* Zr2Se3S in Cm, on the lattice of Sn2Se3S: PBE+D3(BJ) directionally averaged hole effective mass (harmonic mean) 0.436 m_e
* Cd5OSe4 in I4/mmm: MACE-MPA-0 (machine-learned potential) Voigt–Reuss–Hill shear modulus 25.43 GPa, VRH-averaged elastic modulus E 66.14 GPa, elastic stiffness coefficient c11 97.12 GPa, elastic stiffness coefficient c12 42.67 GPa, elastic stiffness coefficient c13 35.98 GPa, elastic stiffness coefficient c33 78.02 GPa